Ta<sub>3</sub>PdSi<sub>4</sub> [Pm] by MACE-MPA-0 (machine-learned potential) (remark: doubtful: it relaxed to a cell whose proportions differ from the given one's by over 8%) -> lowest q = 0 optical phonon frequency ν<sub>opt</sub> (minus sign if imaginary) 60.42 1/cm
Ga<sub>4</sub>Al<sub>3</sub>As<sub>7</sub> [Cm] by MACE-MPA-0 (machine-learned potential) -> lowest q = 0 optical phonon frequency ν<sub>opt</sub> (minus sign if imaginary) 63.36 1/cm
tetragonal ZrO<sub>2</sub> by PET-MAD-S 1.6 (machine-learned potential) -> lowest q = 0 optical phonon frequency ν<sub>opt</sub> (minus sign if imaginary) 68.07 1/cm
Al2NP [P-4m2] by PBEsol -> lowest q = 0 optical phonon frequency ν<sub>opt</sub> (minus sign if imaginary) 210.1 1/cm
ZnPbS2 [P4/mmm] by PET-OMat-S (machine-learned potential) -> lowest q = 0 optical phonon frequency ν<sub>opt</sub> (minus sign if imaginary) -142.1 1/cm
RbO [Immm] by r2SCAN -> lowest q = 0 optical phonon frequency ν<sub>opt</sub> (minus sign if imaginary) 91.26 1/cm
ScInN<sub>2</sub> [Pm] by PET-OMat-S (machine-learned potential) -> lowest q = 0 optical phonon frequency ν<sub>opt</sub> (minus sign if imaginary) 102.9 1/cm
GaB6P7 [R3m] by PBEsol -> lowest q = 0 optical phonon frequency ν<sub>opt</sub> (minus sign if imaginary) 70.99 1/cm
LiTaO<sub>3</sub> [Cmcm] by PBEsol -> lowest q = 0 optical phonon frequency ν<sub>opt</sub> (minus sign if imaginary) 66.16 1/cm, mean high-frequency relative permittivity 3.262 [expt.: LiTaO3 (R3c): electronic permittivity = 4.5 (single crystal, in the basal plane, 300 K, infrared reflectivity fit)]
SnGe2Te3 [P3m1] by PBEsol -> lowest q = 0 optical phonon frequency ν<sub>opt</sub> (minus sign if imaginary) 54.17 1/cm
InGaPAs [P-4m2], -1.2% biaxial strain parallel to (110) by GFN1-xTB (tight binding) -> lowest q = 0 optical phonon frequency ν<sub>opt</sub> (minus sign if imaginary) 35.81 1/cm
YbMg<sub>2</sub>Sb<sub>2</sub> [P-3m1], +1.5% biaxial strain parallel to (0001) by PBEsol -> lowest q = 0 optical phonon frequency ν<sub>opt</sub> (minus sign if imaginary) 78.06 1/cm
ReMoO<sub>6</sub> [Cmmm] by PET-MAD-S 1.6 (machine-learned potential) -> lowest q = 0 optical phonon frequency ν<sub>opt</sub> (minus sign if imaginary) -95.50 1/cm
Ru<sub>2</sub>Cu<sub>3</sub>Al<sub>5</sub> [P4/mmm] by SevenNet-l3i5 (machine-learned potential) -> lowest q = 0 optical phonon frequency ν<sub>opt</sub> (minus sign if imaginary) 59.54 1/cm
In<sub>2</sub>AlSb<sub>2</sub>As [P3m1], (0001) in-plane biaxial strain of +2.4%, no out-of-plane cell relaxation by PET-MAD-S 1.6 (machine-learned potential) -> lowest q = 0 optical phonon frequency ν<sub>opt</sub> (minus sign if imaginary) 33.47 1/cm
HfSi3O8 [Fmm2] by PBEsol -> lowest q = 0 optical phonon frequency ν<sub>opt</sub> (minus sign if imaginary) -56.73 1/cm, mean high-frequency relative permittivity 2.138, polarization-averaged long-wavelength refractive index 1.462